Calculated properties

crystal; system; method; remark; result
the reaction NH3* → NH2* + H* on Ru(0001) precovered with 6.9 CH3 per nm²; 1.02 nm² cell; rev-vdW-DF2; this method missed its lab check on clean surfaces' barriers; "activation barrier from the adsorbed reactant 1.16 eV; reverse activation barrier from the separately adsorbed products 0.95 eV; energy of the transition state relative to the gas-phase reactant 0.35 eV; energy of the transition state less that on the clean surface, both relative to the gas 0.33 eV"
breakdown of CC(O)CC(O)O already adsorbed on iridium (100) into OC(O)CCO* and adsorbed C; -; optB88-vdW//rev-vdW-DF2; the same calculation in rev-vdW-DF2 missed its lab check; activation barrier from the adsorbed reactant 0.94 eV
elementary step CH₃CHCHC(CH₃)O* → CH₃CCHC(CH₃)O* + H* at the Co/Si-terminated (110) surface of CoSi₂; -; optB88-vdW//rev-vdW-DF2; the same calculation in rev-vdW-DF2 missed its lab check; "activation barrier from the adsorbed reactant 0.98 eV; energy of the transition state relative to the gas-phase reactant -1.21 eV"
elementary step Al(CH₃)₃F* → Al(CH₃)₃* + F* at the Al/Ru-terminated (110) surface of RuAl; -; optB88-vdW//rev-vdW-DF2; "the same calculation in rev-vdW-DF2 missed its lab check; a bond is so stretched that an adsorbate may be little more than its pieces; only an estimate, as no saddle converged"; activation barrier from the adsorbed reactant 0.23 eV
reaction MoCp(CO)2(NO)* → MoCp(CO)(NO)* + CO* on Mo(321) precovered with 10.8 O per nm²; 1.67 nm² cell; r2SCAN+rVV10//rev-vdW-DF2; the same calculation in rev-vdW-DF2 missed its lab check on clean surfaces' barriers; "activation barrier from the adsorbed reactant 0.92 eV; energy of the transition state relative to the gas-phase reactant -2.72 eV; energy of the transition state less that on the clean surface, both relative to the gas 3.78 eV"
CCHC* dissociation into CHC* and C* on Rh(111) with 6.0 preadsorbed N atoms per nm²; 1.01 nm² cell; rev-vdW-DF2; "this method missed its lab check on clean surfaces' barriers; the layer has a lower arrangement that the search missed"; "activation barrier from the adsorbed reactant 1.59 eV; reverse activation barrier from the separately adsorbed products 0.84 eV; energy of the transition state less that on the clean surface, both relative to the gas 1.35 eV"
surface reaction SiHCl₃* → SiCl₃* + H* on the (111) face of NiSi with mixed Ni–Si termination and 1.9 preadsorbed OCH(CH3)CH2N(CH3)2 per nm²; 1.54 nm² cell, dmap: 1-dimethylamino-2-propoxide; optB88-vdW//rev-vdW-DF2; "the same calculation in rev-vdW-DF2 missed its lab check on clean surfaces' barriers; the layer has a lower arrangement that the search missed; the barrier may be too low, as DFT didn't follow the whole path"; "activation barrier from the adsorbed reactant 0.38 eV; energy of the transition state relative to the gas-phase reactant -0.16 eV"
AlHCl(ads) → AlH(ads) + Cl(ads) on Al/Cu-terminated θ-CuAl₂(101); -; rev-vdW-DF2; this method missed its lab check; activation barrier from the adsorbed reactant 0.37 eV
the reaction SiH3N(CH3)2* → N(CH3)2* + SiH3* on Si-terminated MnP-type RhSi(011) (axes b < a < c) precovered with 3.8 N(CH3)2 per nm²; 1.58 nm² cell; optB88-vdW//rev-vdW-DF2; "the same calculation in rev-vdW-DF2 missed its lab check on clean surfaces' barriers; an adsorbed state may be short-lived; it may split as it lands; the layer rearranges into a higher form than its reference, and a lower one may exist; only an estimate, as no saddle converged"; activation barrier from the adsorbed reactant 0.36 eV
reaction Ni(iPr-amd)2* → Ni(CH3CH(CH3)NC(CH3)NC(CH3)CH3)(iPr-amd)* + H* on Al/Ni-terminated NiAl(110) precovered with 8.5 H per nm²; 1.64 nm² cell, iPr-amd: N,N'-diisopropylacetamidinate; rev-vdW-DF2; "this method missed its lab check on clean surfaces' barriers; the barrier may be far too high, as the path may not begin at the reactant's lowest pose; the surface itself rearranges"; activation barrier from the adsorbed reactant 0.75 eV
CF₂O(ads) → CFO(ads) + F(ads) on the Pt(111) surface; -; rev-vdW-DF2; this method missed its lab check; "activation barrier from the adsorbed reactant 0.32 eV; energy of the transition state relative to the gas-phase reactant 0.12 eV"
reaction Zr(CH3)2Cp2* → Zr(CH3)Cp2* + CH3* on Si-terminated ZrSi2(021) (axes c < a < b); -; RPBE//rev-vdW-DF2; the saddle is mainly another motion than the bond's breaking; "activation barrier from the adsorbed reactant 0.60 eV; energy of the transition state relative to the gas-phase reactant 0.69 eV"
HfSi(210) surface reaction SiBrCl₂* → SiBrCl* + Cl* (Si-terminated slab, cell edges b < c < a); -; optB88-vdW//rev-vdW-DF2; the same calculation in rev-vdW-DF2 missed its lab check; activation barrier from the adsorbed reactant 0.08 eV
SiH₂Cl₂* → SiH₂Cl* + Cl* on CoSi(100) (Co/Si-terminated) with 3.2 nm⁻² of preadsorbed N,N'-dimethylacetamidinate; 1.56 nm² cell, Me-amd: N,N'-dimethylacetamidinate; optB88-vdW//rev-vdW-DF2; "the same calculation in rev-vdW-DF2 missed its lab check on clean surfaces' barriers; it may split as it lands; the layer has a lower arrangement that the search missed"; activation barrier from the adsorbed reactant 0.47 eV
the reaction cyclo[C(CHC)CCHCHCH]* → cyclo[CCCHCHCH]* + CHC* on Al-terminated Ni2Al3(10-11); -; rev-vdW-DF2; this method missed its lab check; activation barrier from the adsorbed reactant 1.63 eV
the reaction CHCC* → CH* + C2* on Si/Ti-terminated Ti5Si3(0001); -; optB88-vdW//rev-vdW-DF2; "the same calculation in rev-vdW-DF2 missed its lab check; the program warned about an electronic state"; activation barrier from the adsorbed reactant 1.38 eV
the reaction Co(CH2CHCH2)(CO)3* → Co(CH2CHCH2)(CO)2* + CO* on Co(0001); -; optB88-vdW//rev-vdW-DF2; "the same calculation in rev-vdW-DF2 missed its lab check; a ligand is bound by another atom than usual; it probably has a faster way to split; the saddle is mainly another motion than the bond's breaking"; activation barrier from the adsorbed reactant 0.13 eV